Computed values

* isomerization of the cyclic adsorbate cyclo[C(CH₂C)CHCHCHCH]* to ring-opened CHCHCHCHCCH₂C* on Ir(100): harmonic transition-state theory on rev-vdW-DF2 (remark: this method missed its lab check on barriers) log10 of the forward rate coefficient in s⁻¹ at 200 °C 1.7, log10 of the forward rate coefficient in s⁻¹ at 300 °C 3.7, log10 of the forward rate coefficient in s⁻¹ at 400 °C 5.1, log10(k_−1/s⁻¹), reverse step, T = 300 °C 5.9
* Si₂H₆* dissociation to 2 SiH₃* on Ru(0001) pre-covered with 5.9 Cl atoms/nm², in-plane cell area 1.02 nm²: harmonic transition-state theory on r²SCAN+rVV10//rev-vdW-DF2 (remark: the same calculation in rev-vdW-DF2 missed its lab check on clean surfaces' barriers; an adsorbate has partly split; it may split as it lands; the barrier may be too low, as DFT didn't follow the whole path) log10 of the forward rate coefficient in s⁻¹ at 200 °C 7.8, log10 of the forward rate coefficient in s⁻¹ at 300 °C 8.6, log10 of the forward rate coefficient in s⁻¹ at 400 °C 9.2
* surface reaction Si₂Cl₆* → SiCl₂SiCl₃* + Cl* over CoSi(100) (Co/Si termination) at an acac coverage of 2.6 per nm², 1.56 nm² cell, acac: acetylacetonate: harmonic transition-state theory on optB88-vdW//rev-vdW-DF2 (remark: the same calculation in rev-vdW-DF2 missed its lab check on clean surfaces' barriers; getting through the layer probably has a higher barrier; may be too fast, as any rise to the separated fragments isn't counted) log10 of the forward rate coefficient in s⁻¹ at 200 °C 4.3, log10 of the forward rate coefficient in s⁻¹ at 300 °C 5.5, log10 of the forward rate coefficient in s⁻¹ at 400 °C 6.4, log10(s_r) at 300 °C, with s_r the reactive sticking coefficient without blocking by the layer -5.3
* Mo(acac)3* ⟶ Mo(acac)2* + acac* over Mo(110) at a precoverage of 4.6 CH₃ nm⁻², 1.75 nm² cell, acac: acetylacetonate: harmonic transition-state theory on rev-vdW-DF2 (remark: this method missed its lab check on clean surfaces' barriers; may be too fast, as any rise to the separated fragments isn't counted) log10 of the forward rate coefficient in s⁻¹ at 200 °C -2.5, log10 of the forward rate coefficient in s⁻¹ at 300 °C 0.2, log10 of the forward rate coefficient in s⁻¹ at 400 °C 2.1
* reaction Rh(Me-amd)(CO)2* → Rh(Me-amd)(CO)* + CO* on Rh(111) precovered with 23.5 B per nm², 1.57 nm² cell, Me-amd: N,N'-dimethylacetamidinate: harmonic transition-state theory on RPBE//rev-vdW-DF2 (remark: the surface itself rearranges; an adsorbed state may be short-lived; the layer has a lower arrangement that the search missed; the search may have missed a lower arrangement of the layer; may be too fast, as any rise to the separated fragments isn't counted) log10 of the forward rate coefficient in s⁻¹ at 200 °C 6.0, log10 of the forward rate coefficient in s⁻¹ at 300 °C 7.8, log10 of the forward rate coefficient in s⁻¹ at 400 °C 9.1
* Si₃H₈* + I* -> SiH₃SiH₂SiH₂* + HI* on Mo/Si-terminated tetragonal MoSi₂ (110): harmonic transition-state theory on optB88-vdW//rev-vdW-DF2 (remark: the same calculation in rev-vdW-DF2 missed its lab check on barriers; an adsorbate has partly split) log10 of the forward rate constant in site⁻¹ s⁻¹ at 200 °C and unit coverages 1.8, log10 of the forward rate constant in site⁻¹ s⁻¹ at 300 °C and unit coverages 3.7, log10 of the forward rate constant in site⁻¹ s⁻¹ at 400 °C and unit coverages 5.2
* decomposition of surface-bound CH₃NC(CH₂)N to surface-bound CH₂CN and CH₃N on aluminum-terminated NiAl(100): harmonic transition-state theory on RPBE//rev-vdW-DF2 log10 of the forward rate coefficient in s⁻¹ at 200 °C 2.0, log10 of the forward rate coefficient in s⁻¹ at 300 °C 4.1, log10 of the forward rate coefficient in s⁻¹ at 400 °C 5.5, 300 °C reverse rate constant per site at unit coverages, log10(k/s⁻¹) 5.0
* cleavage of one H atom from adsorbed C₂H₂ to form CHC* and H* on the Sc/Si termination of ScSi(010) (axes chosen so that c < a < b): harmonic transition-state theory on r²SCAN+rVV10//rev-vdW-DF2 (remark: the same calculation in rev-vdW-DF2 missed its lab check on barriers) log10 of the forward rate coefficient in s⁻¹ at 200 °C 4.9, log10 of the forward rate coefficient in s⁻¹ at 300 °C 6.5, log10 of the forward rate coefficient in s⁻¹ at 400 °C 7.6, 300 °C reverse rate constant per site at unit coverages, log10(k/s⁻¹) 5.7, log₁₀ of the surface reaction probability per collision from the gas phase at 300 °C 0.0
* PH₃(a) → PH₂(a) + H(a) on CoSi₂(110)-Co/Si: harmonic transition-state theory on rev-vdW-DF2 (remark: this method missed its lab check on barriers) log10 of the forward rate coefficient in s⁻¹ at 200 °C 4.4, log10 of the forward rate coefficient in s⁻¹ at 300 °C 5.8, log10 of the forward rate coefficient in s⁻¹ at 400 °C 6.8, 300 °C reverse rate constant per site at unit coverages, log10(k/s⁻¹) 5.6, log₁₀ of the surface reaction probability per collision from the gas phase at 300 °C 0.0
* HI(ads) + O(ads) → OH(ads) + I(ads) on Si/Ti-terminated Ti₅Si₃(0001): harmonic transition-state theory on rev-vdW-DF2 (remark: this method missed its lab check on barriers; the program warned about an electronic state; an adsorbed atom has sunk below the surface; the barrier may be far too high, as the path may not begin at the reactant's lowest pose) log10 of the forward rate constant in site⁻¹ s⁻¹ at 200 °C and unit coverages 5.3, log10 of the forward rate constant in site⁻¹ s⁻¹ at 300 °C and unit coverages 6.6, log10 of the forward rate constant in site⁻¹ s⁻¹ at 400 °C and unit coverages 7.6
* reaction NiCl2* + SiCl3* → NiCl* + SiCl4* on Ni/Si-terminated NiSi(010) (axes b < a < c): harmonic transition-state theory on RPBE//rev-vdW-DF2 log10 of the forward rate constant in site⁻¹ s⁻¹ at 200 °C and unit coverages 4.5, log10 of the forward rate constant in site⁻¹ s⁻¹ at 300 °C and unit coverages 5.9, log10 of the forward rate constant in site⁻¹ s⁻¹ at 400 °C and unit coverages 6.9, 300 °C reverse rate constant per site at unit coverages, log10(k/s⁻¹) 8.5
* scission of surface-bound AlH(CH₃)₂ into surface-bound AlH(CH₃) and CH₃ on the Al/Ru termination of RuAl(110): harmonic transition-state theory on optB88-vdW//rev-vdW-DF2 (remark: the same calculation in rev-vdW-DF2 missed its lab check on barriers; it probably has a faster way to split; the saddle is mainly another motion than the bond's breaking) log10 of the forward rate coefficient in s⁻¹ at 200 °C 12.0, log10 of the forward rate coefficient in s⁻¹ at 300 °C 12.1, log10 of the forward rate coefficient in s⁻¹ at 400 °C 12.2, 300 °C reverse rate constant per site at unit coverages, log10(k/s⁻¹) 9.0, log₁₀ of the surface reaction probability per collision from the gas phase at 300 °C 0.0
* AlH₃Cl(a) → AlH₂Cl(a) + H(a) on the Al-terminated (101̄1) face of Ni₂Al₃: harmonic transition-state theory on rev-vdW-DF2 (remark: this method missed its lab check on barriers) log10 of the forward rate coefficient in s⁻¹ at 200 °C 10.0, log10 of the forward rate coefficient in s⁻¹ at 300 °C 10.7, log10 of the forward rate coefficient in s⁻¹ at 400 °C 11.1, 300 °C reverse rate constant per site at unit coverages, log10(k/s⁻¹) 8.9
* elementary step SiH₃Cl* → SiH₃* + Cl* on the Si termination of tetragonal WSi₂(112) at 6.4 nm⁻² Br precoverage, in-plane cell area 1.24 nm²: harmonic transition-state theory on RPBE//rev-vdW-DF2 (remark: the surface itself rearranges; the layer has a lower arrangement that the search missed; the layer rearranges into a higher form than its reference, and a lower one may exist; the reactant is unbound in this method, so this means little) log10 of the forward rate coefficient in s⁻¹ at 200 °C -15.8, log10 of the forward rate coefficient in s⁻¹ at 300 °C -11.1, log10 of the forward rate coefficient in s⁻¹ at 400 °C -7.7
* reaction ZrCpCl2* + Al(CH3)2Cl2* → Zr(CH3)CpCl2* + Al(CH3)Cl2* on Al-terminated D023-ZrAl3(110): harmonic transition-state theory on r²SCAN+rVV10//rev-vdW-DF2 (remark: the same calculation in rev-vdW-DF2 missed its lab check on barriers) log10 of the forward rate constant in site⁻¹ s⁻¹ at 200 °C and unit coverages -6.2, log10 of the forward rate constant in site⁻¹ s⁻¹ at 300 °C and unit coverages -3.0, log10 of the forward rate constant in site⁻¹ s⁻¹ at 400 °C and unit coverages -0.8, 300 °C reverse rate constant per site at unit coverages, log10(k/s⁻¹) -1.9
* reaction TiCl4* → TiCl3* + Cl* on Al-terminated γ-TiAl(110) precovered with 8.8 H per nm², in-plane cell area 1.37 nm²: harmonic transition-state theory on RPBE//rev-vdW-DF2 (remark: may be too fast, as any rise to the separated fragments isn't counted) log10 of the forward rate coefficient in s⁻¹ at 200 °C 8.9, log10 of the forward rate coefficient in s⁻¹ at 300 °C 9.7, log10 of the forward rate coefficient in s⁻¹ at 400 °C 10.2, log10(s_r) at 300 °C, with s_r the reactive sticking coefficient without blocking by the layer 0.0